First-principles data

We ran MEAM (force field) on tetragonal Co$_3$Mn (#123) ((001)-plane biaxial strain: +2%) and found that its cell volume per atom is 11.3 Å³ per atom.

We ran Stillinger-Weber (force field) on Cd6ZnSTe6 (Cm) and found that its cell volume per atom is 31.7 Å³ per atom.

We ran DFT-PBE on hexagonal lanthanum oxysulphide ((0001)-plane biaxial strain: +1.5%) and found that its strain energy is 4.339 meV atom⁻¹ and its half-trace of the in-plane stress tensor (compression negative) is 2.385 GPa.

We ran DFT-PBEsol on trigonal ordered Cd$_{0.75}$Hg$_{0.25}$Te (#156) ((0001)-plane biaxial strain: +1%) and found that its unit-cell parameter a is 4.637 Å, its lattice parameter c is 29.87 Å, its density is 6.259 g/cm³, its mean nearest-neighbour (NN) spacing is 2.824 Å, its shortest Te–X distance (X in the first shell) is 2.821 Å and its d$_{max}$ from Te to its first coordination shell is 2.833 Å.

When hexagonal Ni$_2$CoPd (#187) is calculated with TPSS (remark: doubtful: it includes the strain energy of another functional's geometry), the formation energy is 0.08 eV atom⁻¹.

When orthorhombic AlIn$_2$ScN$_4$ (#65) is calculated with PET-OMAD-S (machine-learned potential) (remark: without LO-TO splitting), the highest optical phonon frequency at Γ is 636 cm⁻¹.

We ran PBE+D3(BJ) on VSnS3Se (P3m1) and found that its formation energy is -0.57 eV atom⁻¹.

We ran DFT-HSE06 on tetragonal ordered Hf$_{0.5}$Ti$_{0.5}$O$_2$ (#119) (ε$_{biax}$ = +2% in the (001) plane, all other strains zero) and found that its calculated smallest valence-to-conduction band gap at the same k-point is 3.921 eV.

When Pt2Mo-type Ni$_2$V (#71) is calculated with DFT-PBE, the DOS near E$_F$ (about ±0.2 eV) is 0.847 states/eV per atom and the Fermi velocity averaged over the Fermi surface is 3.519 10⁵ m/s.

When rhombohedral Sn$_2$CuAgNi$_4$ (#166) is calculated with DFT-PBEsol, the cell volume per atom is 13.5 Å³ per atom.

We ran DFT (LDA) on Ge3Sn (P-4m2) and found that its cell volume per atom is 25.0 Å³ per atom.

When orthorhombic PtTiSiGe (#31) (under uniaxial strain of +2% in the [100] direction) is calculated with SCAN (remark: doubtful: the average over energy may be far from the value at the Fermi level itself, and can even change the other way), the DOS near E$_F$ (about ±0.2 eV) is 0.335 states/eV per atom.

We ran DFT-r2SCAN on ZnGeTi2O6 (R3) and found that its calculated smallest valence-to-conduction band gap at the same k-point is 2.000 eV.

We ran PET-MAD-S 1.6 (machine-learned potential) on orthorhombic HfTi$_2$CN$_2$ (#71) and found that its cell volume per atom is 10.5 Å³ per atom.

We ran DFT (LDA) on triclinic SnGeS$_3$Se (#1) and found that its Debye temperature from elastic constants is 207.8 K.

When TaNb3C2N2 (Pmm2) is calculated with BLYP, the cell volume per atom is 11.7 Å³ per atom.